{"formula": "AuBa4Sr", "sg": "P21/m", "xc": "HSE06", "calculated band gap [eV]": 0.00}
{"formula": "Pd8PtSr3", "sg": "C2/m", "case": "neutral Sr vacancy defect (VSr) (16-fold site), 36-atom simulation cell", "xc": "r2SCAN", "mean outward shift of the defect site's first shell of neighbours [Å]": -0.052, "largest shift of a host atom [Å]": 0.328}
{"formula": "AgO2Pd", "sg": "C2/m", "xc": "MACE-MPA-0 (machine-learned potential)", "formation energy [eV per atom]": -0.39}
{"formula": "Al4RhRu3", "sg": "I4/mmm", "case": "(100) face, d_slab = 10.5 Å", "xc": "MS-B86bl", "work function [eV]": 4.67}
{"formula": "O5PTa", "sg": "P4/nmm", "xc": "PBEsol", "calculated widest gap near the Fermi level [eV]": 3.820, "calculated gap between filled and empty levels [eV]": 3.820}
{"formula": "MgHgS2", "sg": "Pmc21", "case": "(010) surface, 7.0 Å film", "xc": "r2SCAN", "ionization potential [eV]": 6.48}
{"formula": "Cu2ZnSnS4", "sg": "Pmn21", "case": "Cl substituting for S (site 3 of 3), 1 in 16", "xc": "HSE06", "calculated widest gap near the Fermi level [eV]": 0.643, "calculated gap between filled and empty levels [eV]": 0.631, "net spin moment of the cell [μB]": 1, "largest spin moment on one atom [μB]": 0.248}
{"formula": "Se3Zr", "sg": "P21/m", "case": "W-for-Zr substitution (WZr), 1 out of 12", "xc": "HSE06", "remark": "doubtful: it includes the strain energy of another functional's geometry", "substitution energy [eV]": 5.26}
{"formula": "Al2Au2Sc3Zn2", "sg": "Cm", "xc": "r2SCAN", "density [g/cm³]": 7.331, "mean distance to the nearest neighbour [Å]": 2.673, "lattice constant a [Å]": 9.910, "lattice constant b [Å]": 4.412, "lattice constant c [Å]": 8.347, "β of the conventional cell [°]": 117.7}
{"formula": "L12 AuCu3", "sg": "Pm-3m", "case": "Ca substituting for Au, 1 in 8", "xc": "rev-vdW-DF2", "remark": "doubtful: it includes the strain energy of another functional's geometry", "substitution energy [eV]": 0.71}
{"formula": "Mg7SeTe7Zn", "sg": "Pmm2", "xc": "PBEsol", "formation energy [eV per atom]": -0.80}
{"formula": "Cd2Zn4STe2Se3", "sg": "Cm", "xc": "HSE06", "mean distance from Te to its 4 nearest neighbours [Å]": 2.665, "mean distance from Se to its 4 nearest neighbours [Å]": 2.545}
{"formula": "Ba2O10Ru3", "sg": "C2/m", "xc": "GAM", "density of states within about 0.4 eV of the Fermi level [states/eV per atom]": 0.642}
{"formula": "Al5Rh2", "sg": "P63/mmc", "xc": "HSE06", "formation energy [eV per atom]": -0.92}
{"formula": "AgScZn2", "sg": "F-43m", "case": "(110) face, d_slab = 11.3 Å", "xc": "HSE06", "calculated band gap [eV]": 0.00}
{"formula": "AlClO", "case": "neutral Al vacancy defect (VAl) in a sheet, 24-atom simulation cell", "xc": "LDA", "largest spin moment on one atom [μB]": 0.499}